Computed values

Formula	Symmetry	Case	Theory	Remark	Result
4H-silicon carbide	P6₃mc	W-for-C substitution (WC), 4H polytype, hexagonal (h) C site, charge +2, W relaxed off the site, like an interstitial beside a vacancy	r²SCAN	-	distance from W to Si (the nearest Si among the neighbors of W and of its starting site) 2.21 Å; stretching force constant between W and Si (the nearest Si among the neighbors of W and of its starting site) 21.2 eV/Å²; distance from W to C (the 2 nearest C among the neighbors of W and of its starting site) 2.22 Å; stretching force constant between W and C (the 2 nearest C among the neighbors of W and of its starting site) 10.2 eV/Å²; distance from W to Si (the 2nd to 3rd nearest Si among the neighbors of W and of its starting site) 2.32 Å; stretching force constant between W and Si (the 2nd to 3rd nearest Si among the neighbors of W and of its starting site) 13.6 eV/Å²
transfer of one oxygen atom from N₂O* to the surface, leaving N₂*, on Rh(111) initially covered with 1.9 EtCp groups/nm²	-	1.57 nm² cell	harmonic transition-state theory on RPBE//rev-vdW-DF2	no saddle was found on the path; the reactant is unbound in this method, so this means little	log10 of the forward rate constant in s⁻¹ (200 °C) 13.0; log10 of the forward rate constant in s⁻¹ (300 °C) 13.1; log10 of the forward rate constant in s⁻¹ (400 °C) 13.1
rutile stannic oxide	P4₂/mnm	Cu interstitial defect (Cuᵢ), charge +2, 1 unpaired electron, no free-carrier scattering, 1e20 defects/cm³	HSE06 (partly with r2SCAN force constants) + T-matrix and Boltzmann transport	the same calculation in r2SCAN missed its lab check on dopants that give free carriers; the defect's scattering is probably a little low; leaves out scattering by the defect's spin or reorientation	lattice thermal conductivity at 300 K (perpendicular to c) 25.4 W/(m K); lattice thermal conductivity at 300 K (along c) 38.7 W/(m K)
W on Hf's site near the interface of amorphous HfO2 on amorphous SiO2	-	0.3 Å into the amorphous HfO2 from interface 2, at a site bonded to 7 O	r²SCAN	one site in one model; not converged with the cell's size; the same calculation in HSE06 missed its lab check	effective correlation energy U (charge +1) 0.68 eV; effective correlation energy U (charge 0) 0.79 eV